compound, case, method, remark, distance from the attacked Si to the molecule's O [Å]
porous organosilicate glass (SiCOH) with two methyl groups to three Si (modelled as Si27C18O45H54), "reaction Si-CH3 + H2O → Si-OH + CH4 of one molecule with one Si-CH3 bond, at one 1.84 Å bond picked for a low product, with the attacked Si bonded to 3 O and 1 C, and the leaving C to 3 H and 1 Si at angles of 110°, 111° and 111° to the bond, in the product", r2SCAN+rVV10, the glass is a bond-switching model, 1.62
amorphous silicon oxyfluoride (SiOF) whose F atomic fraction is 7% (represented by Si36F8O68), "reaction Si-F + H2O → Si-OH + HF of one molecule with one Si-F bond, at one 1.58 Å bond picked as typical, with the attacked Si bonded to F at 1.58, O at 1.60, O at 1.61 and O at 1.61 Å, and the leaving F to 1 Si, in the product", r2SCAN+rVV10, the glass is a bond-switching model, 1.61
hydrogenated amorphous silicon carbonitride (SiCN:H) with 21% H (modelled as Si46N32C26H28), "reaction Si-H + H2O → Si-OH + H2 of one molecule with one Si-H bond, at one 1.46 Å bond picked as typical, with the attacked Si bonded to 1 H and 3 N, and the leaving H to 1 Si, in the product", r2SCAN+rVV10, the glass is a bond-switching model, 1.62
hydrogenated amorphous silicon nitride (SiN:H) with 20% H (modelled as Si44N62H26), "reaction Si-H + H2O → Si-OH + H2 of one molecule with one Si-H bond, at one 1.48 Å bond picked as typical, with the attacked Si bonded to H at 1.48, N at 1.74, N at 1.75 and N at 1.78 Å, and the leaving H to 1 Si, in the product", r2SCAN+rVV10, the glass is a bond-switching model, 1.63
"hydrogenated silicon-rich silicon nitride (SRN, a-SiN:H, H atomic fraction 13%) represented by Si52N56H16", "reaction Si-H + H2O → Si-OH + H2 of one molecule with one Si-H bond, at one 1.49 Å bond picked as typical, with the attacked Si bonded to 1 H, 1 N and 2 Si, and the leaving H to 1 Si, in the product", r2SCAN+rVV10, the glass is a bond-switching model, 1.66
methyl-terminated OSG (SiCOH) with Me/Si = 1.0 (Si22C22O33H66 cell), "reaction Si-CH3 + H2O → Si-OH + CH4 of one molecule with one Si-CH3 bond, at one 1.84 Å bond picked as typical, with the attacked Si bonded to 3 O and 1 C, and the leaving C to 3 H and 1 Si at angles of 109°, 111° and 113° to the bond, in the product", r2SCAN+rVV10, the glass is a bond-switching model, 1.63